Computed values

Compound  Symmetry  Functional  Remark  ΔE_mix vs. P4/mmm Pb2SSe and P4/mmm Cd2SSe [meV atom⁻¹]
CdPb3S2Se2  I4/mmm  r2SCAN  doubtful: the cell and its end members may not have kept one structure  26.34
CdPbSSe  I-4m2  r2SCAN  doubtful: the cell and its end members may not have kept one structure  28.08